DFT results

Crystal  Case  Theory  Remark  Result
gaseous MoCp(OMe)⁺  quartet, cation of: (cyclopentadienyl)(methoxo)molybdenum  ωB97X-D3(BJ)  -  net Hirshfeld charge on the Mo atom 0.75 e; charge on the Cp moiety from Hirshfeld population analysis 0.28 e; Hirshfeld charge of the OMe group -0.03 e; Hirshfeld spin population on the Mo atom 2.76; Hirshfeld spin population of the cyclopentadienyl (Cp) group 0.21; Hirshfeld ρ_spin(OCH₃) 0.03
gaseous Mo(C6H6)(CO)2⁺  doublet, cation of: (benzene)dicarbonylmolybdenum  ωB97X-D3(BJ)  -  net Hirshfeld charge on the Mo atom 0.48 e; Hirshfeld charge on the benzene ligand 0.40 e; Hirshfeld group charge per coordinated carbonyl 0.06 e; Hirshfeld spin population on the Mo atom 0.80; Hirshfeld spin population on the benzene ligand 0.14; Hirshfeld spin population on each CO ligand 0.03
gaseous MoMe2⁺  quartet, cation of: dimethylmolybdenum  ωB97X-D3(BJ)  -  net Hirshfeld charge on the Mo atom 1.01 e; Hirshfeld group charge of each methyl ligand 0.00 e; Hirshfeld spin population on the Mo atom 2.90; Hirshfeld spin on each CH₃ ligand 0.05
gaseous MoO2(NEtMe)⁻  singlet, anion of: (ethylmethylamido)dioxomolybdenum  ωB97X-D3(BJ)  -  net Hirshfeld charge on the Mo atom 0.36 e; Hirshfeld charge q(O) per atom -0.53 e; net Hirshfeld charge on the ethylmethylamide ligand -0.31 e
gaseous Mo(OMe)4⁺  doublet, cation of: tetramethoxomolybdenum  ωB97X-D3(BJ)  -  net Hirshfeld charge on the Mo atom 1.03 e; min. Hirshfeld charge, single OCH3 ligand -0.03 e; maximum Hirshfeld group charge q(OMe) of an individual methoxo ligand 0.01 e; Hirshfeld spin population on the Mo atom 0.77; lowest sum of Hirshfeld atomic spin populations over one methoxido ligand 0.04; highest Hirshfeld spin population on any one OMe ligand 0.09
gaseous Mo(NtBu)(OH)⁻  triplet, anion of: (tert-butylimido)(hydroxo)molybdenum  ωB97X-D3(BJ)  -  net Hirshfeld charge on the Mo atom -0.08 e; total Hirshfeld charge of the NC(CH₃)₃ imido fragment -0.56 e; Hirshfeld charge of the hydroxo ligand -0.36 e; Hirshfeld spin population on the Mo atom 2.09; Hirshfeld fragment spin of the tert-butylimide ligand -0.10; unpaired spin population on the hydroxyl ligand from Hirshfeld analysis 0.01
gaseous MoFCl4  name: tetrachlorofluoromolybdenum  ωB97X-D3(BJ)  -  net Hirshfeld charge on the Mo atom 0.75 e; net Hirshfeld charge on the F atom -0.17 e; least positive Hirshfeld partial charge among the chlorine atoms -0.20 e; highest q_Hirshfeld among the Cl atoms -0.09 e; Hirshfeld spin population on the Mo atom 0.76; Hirshfeld spin population on the F atom -0.01
gaseous Mo(iPr)F5⁺  doublet, in loosely held pieces, cation of: pentafluoro(isopropyl)molybdenum  ωB97X-D3(BJ)  DFT may falsely share the charge between the ion's pieces  net Hirshfeld charge on the Mo atom 1.17 e; least positive Hirshfeld partial charge among the fluorine atoms -0.15 e; highest q_Hirshfeld among the F atoms -0.09 e; Hirshfeld spin population on the Mo atom 0.79; lowest Hirshfeld spin population among the fluorine atoms 0.01; maximum Hirshfeld net spin (α − β) at any one fluorine centre 0.07